Calculated properties

According to r²SCAN (VASP), the Cr interstitial at an extrinsic (111) SF in germanium (Fd-3m) (q = +1) (remark: not checked against measurements) has a minimum segregation energy over sites in or beside the fault (negative for attraction) of -0.074 eV.
At the PBEsol on r²SCAN geometries level, Co substituting for Rh at an intrinsic stacking fault (ISF) on (111) in elemental rhodium (Fm-3m) (remark: not checked against measurements) shows a segregation energy at the site closest to the fault plane (negative = bound) of -0.097 eV.
At the RPBE on r²SCAN geometries level, the Ir vacancy at the antiphase boundary on (110) in IrAl (Pm-3m) (with a shift of 1/2[1-11], after sliding sideways from the ideal structure) (remark: not checked against measurements; the reference site may not be converged) shows a segregation energy at the site closest to the fault plane (negative = bound) of 0.510 eV.
At the RPBE on rescaled rev-vdW-DF2 geometries level, chlorine incorporated at one Si lattice site 1.5 Å beneath the IrSi(011) surface (Si-terminated) (unit cell with b < a < c) (remark: the same calculation in rev-vdW-DF2 missed its lab check on pure metals; metastable, as the impurity lies over 1 eV lower away from the site; reference state: a whole plane shifted sideways, so it may depend on the slab's size) shows a segregation energy ΔE_seg referenced to a like site 4.5 Å beneath the surface (negative values favour this site) of -0.11 eV.
At the RPBE on r²SCAN geometries level, Zn on Os's site at the I2 stacking fault on (0001) in Os (P63/mmc) (remark: not checked against measurements; the reference site may not be converged) shows a segregation energy at the site closest to the fault plane (negative = bound) of -0.558 eV.
At the PBEsol on rescaled r²SCAN geometries (VASP) level, W substituting for Ru at an intrinsic stacking fault (ISF) on (111) in elemental ruthenium (Fm-3m) (remark: not checked against measurements) shows a segregation energy at the site closest to the fault plane (negative = bound) of 0.046 eV and a segregation energy at the lowest-energy site near the fault (negative = bound) of -0.012 eV.
According to RPBE on r²SCAN geometries, Ga replacing Cu at the peak of the γ-surface path for a 1/2[1-10] displacement on (110) in copper (Fm-3m) (remark: not checked against measurements) has a segregation energy at the site closest to the fault plane (negative = bound) of -0.102 eV.
According to PBEsol on r²SCAN geometries, Ca on In's site at the coherent twin boundary on (111) in InAs (F-43m) (a rotation twin, charge -1) (remark: not checked against measurements) has a dopant segregation energy at the site closest to the fault plane, taken from the side of the polar fault with the lower dopant energy, negative values meaning segregation is favored of -0.050 eV.